Calculated properties

formula, case, theory, remark, desorption energy of the etching product [eV]
MgCl2(10-14), "reaction Mg(dmpe)* + 2 Cl* → Mg vacancy + MgCl2(dmpe)(g) (dmpe = 1,2-bis(dimethylphosphino)ethane) at a top Mg atom (originally bonded to 5 Cl), 1.56 nm² cell", HSE06-D3(BJ)//r2SCAN+rVV10, not checked against measurements, 3.58
β-PbF2(111) surface, "reaction Pb(OCH3)2* → Pb vacancy + Pb(OCH3)2(g) at a top Pb atom (originally bonded to 7 F), 1.35 nm² slab cell", RPBE//r2SCAN+rVV10, not checked against measurements; may include a rearrangement of the surface; the vacancy's form may be peculiar to r2SCAN+rVV10, 1.33
CoCl2(10-14), "reaction Co(dmae)* + Cl* → Co vacancy + CoCl(dmae)(g) (dmae = 2-dimethylaminoethoxide) at a top Co atom (originally bonded to 5 Cl), 1.49 nm² cell", rev-vdW-DF2//r2SCAN+rVV10, not checked against measurements; its electronic state is in doubt, 2.43
HfF4(100) surface with one added formula unit of HfF4, "reaction Hf(OCH3)4* → Hf(OCH3)4(g) at the added Hf atom (originally bonded to 6 F), 1.52 nm² slab cell", ωB97M-V//r2SCAN+rVV10, not checked against measurements, 3.46
clean (100) surface of CoO, "reaction Co(CF3COO)2* + 2 H* (on O) → Co vacancy holding 2 H + Co(CF3COO)2(g) at a top Co atom (originally bonded to 5 O), 1.42 nm² slab cell", HSE06-D3(BJ)//r2SCAN+rVV10, not checked against measurements; a structure isn't fully relaxed; includes a rearrangement of the surface, 3.46
ZnF2(110) with one added ZnF2 unit, "reaction Zn(PMe3)2* + 2 F* → ZnF2(PMe3)2(g) at the added Zn atom (originally bonded to 5 F), 1.65 nm² cell", rev-vdW-DF2//r2SCAN+rVV10, not checked against measurements; a state may be metastable, 3.04
anatase TiO2(101) after fluorination to 10.3 F nm⁻², "reaction Ti(NMe2)2* + 2 F* → Ti vacancy + TiF2(NMe2)2(g) at a top Ti atom (originally bonded to 4 O and 2 F), 1.16 nm² slab cell", rev-vdW-DF2//r2SCAN+rVV10, not checked against measurements; a state may be metastable, 3.09
six-coordinate site of α-AlF3(01-12), "reaction Al(SCH3)3* → Al vacancy + Al(SCH3)3(g) at a top Al atom (originally bonded to 6 F), 1.92 nm² slab cell", HSE06-D3(BJ)//r2SCAN+rVV10, not checked against measurements; a state may be metastable, 4.40
LaF3(0001), "reaction La(OH)2* + F* → La vacancy + LaF(OH)2(g) at a top La atom (originally bonded to 9 F), 1.33 nm² cell", ωB97M-V//r2SCAN+rVV10, not checked against measurements, 6.73
(110) facet of CoF2, "reaction Co(hfac)2* → Co vacancy + Co(hfac)2(g) at a top Co atom (originally bonded to 5 F), 1.25 nm² slab cell", rev-vdW-DF2//r2SCAN+rVV10, not checked against measurements; another spin state is close in energy; its electronic state is in doubt, 2.15
(001) facet of SnF4, "reaction Sn(tfac)3* + F* → Sn vacancy + SnF(tfac)3(g) (tfac = trifluoroacetylacetonate) at a top Sn atom (originally bonded to 6 F), 1.65 nm² slab cell", ωB97M-V//r2SCAN+rVV10, not checked against measurements; a state may be metastable; crowded by its periodic images, 3.53
"fluorinated α-Al2O3(0001), θ(F) = 10.2 nm⁻²", "reaction Al(acnac)3* → Al vacancy + Al(acnac)3(g) (acnac = 4-iminopent-2-en-2-olate) at a top Al atom (originally bonded to 3 F and 3 O), on a reconstructed surface, cell area 1.37 nm²", r2SCAN+rVV10, "not checked against measurements; a state may be metastable; crowded by its periodic images; the surface has many rebuilt forms, and lower ones may exist", 6.57